Simulation summary

## Al(Me-AMD)Cl₂ adsorbed on Al/Sc-terminated Al₃Sc(111), Me-amd: N,N'-dimethylacetamidinate
rev-vdW-DF2 results
remark: a pose with a barely broken bond is lower; some starts fell apart, so it may be short-lived
carbon–carbon bond length in the adsorbate: 1.50 angstrom
longest intra-adsorbate Al-Cl bond length: 2.29 angstrom

## gaseous ScMe2⁺, cation of: dimethylscandium
ωB97M-V//ωB97X-D3(BJ) results
ground-state 2S + 1 value: 1